DFT results

Within r²SCAN, an In atom (neighbours O at 2.07, 2.11 and 2.12 Å; nearest metal Ga at 2.96 Å; 1.72 Å from the defect) with the most spin in its sphere at an O vacancy with one H 4.1 Å away (charge 0; as H on metal; the missing O was bonded to 1 In and 2 Ga; the metals nearest to the vacant site are In at 1.7 Å, Ga at 2.3 Å, Zn at 2.3 Å, Zn at 3.8 Å and Ga at 3.8 Å) in a-InGaZnO4 (low density, 4.75 g/cc) (remark: not checked against measurements; a learned potential made the glass; this method's Ga and In couplings were 30 to 70% too small in two measured radicals; the isotropic part lacks core polarization; this form is never the stable one in HSE06) is found to have an isotropic ¹¹⁵In hyperfine coupling of 5425 MHz, a principal ¹¹⁵In hyperfine value (smallest in size) of 5328 MHz, a principal ¹¹⁵In hyperfine value (middle in size) of 5330 MHz and a principal ¹¹⁵In hyperfine value (largest in size) of 5618 MHz.